First-principles data

* RuAl$_8$, film with its surfaces parallel to the (100) planes, approx. thickness: 13 Å, orientation: {110} (parent cubic basis), substitution: Co for outermost Al: HSE06 net magnetic moment 0.47 μB/atom
* Sr$_3$Au$_2$Ga$_4$ (C2/m): HSEsol calculated band gap 0.00 eV
* HgAsP (R3m), (11$\bar{2}$0) face, 20.3 Å thick: PBEsol mean distance to the nearest neighbour 2.593 Å, distance between the film's outermost nuclei 19.30 Å, shortest distance between two atoms 2.264 Å
* Ti$_3$Mn$_8$Al (P3m1), neutral Mn vacancy (site 1 of 4), supercell size: 36 atoms: r2SCAN (remark: doubtful: the cells may be in different spin or electronic states, so their differences needn't come from the stated change) density of states within about 0.4 eV of the Fermi level 0.878 states/eV per atom, net spin moment of the cell 13.29 μB
* RuPtNi2Al4 (P4mm), neutral Pt vacancy, 32-atom cell: HSE06 density of states within about 0.4 eV of the Fermi level 0.277 states/eV per atom
* Ti$_2$MoAl$_5$ (P4/mmm), neutral antisite Ti on the Al sublattice (next to 8 Al and 4 Mo), supercell size: 32 atoms: r2SCAN mean outward shift of the defect site's first shell of neighbours 0.033 Å, largest shift of a host atom 0.143 Å
* Pt2Si (P-62m), Cr substituting for Si (site 1 of 2), 11.1% Cr: optB86b-vdW density of states within about 0.4 eV of the Fermi level 0.378 states/eV per atom, spin polarisation near the Fermi level 39.12 %, net spin moment of the cell 2.308 μB, largest spin moment on one atom 2.346 μB
* Cd$_2$HgZnS$_4$ (P$\bar{4}$m2): r2SCAN lattice constant a 4.059 Å, lattice constant c 11.66 Å